DFT results

At the r²SCAN level, a Sc2Pt3Si2(100) slab (space group Pbam, #55) (Pt termination above Sc) shows a work function of 4.0 eV.
According to r2SCAN+rVV10 with HSE06 band edges, Na on the Ba site (NaBa) in NaCl-type barium sulfide has a trap level E_t − E_v (-/0) of 0.56 eV and a trap depth E_c − E_t (-/0) of 2.56 eV.
At the r²SCAN level, triiron phosphide (space group I-4, #82) shows a formation energy per atom of -0.3 eV per atom. Experimentally, it has a formation enthalpy of -40 kcal/mol (298 K).
According to r²SCAN, a SmRhSi3(101) slab (space group I4mm, #107) (Sm termination above Si) has a work function of 2.5 eV.